Calculated properties

- SiO2(101) (α-cristobalite, 4.9 single silanols/nm²), band of the bend of OH bonded to Si (3 modes per cell) at the reacting site after the step O-H* + Mo(NMe2)4 → O-Mo(NMe2)3* + HNMe2, 1.6 nm² per periodic cell: PBEsol (remark: not checked against measurements; the product may have lower forms; rough, from few k-points) infrared intensity (per cell, summed over both in-plane directions) 120 km/mol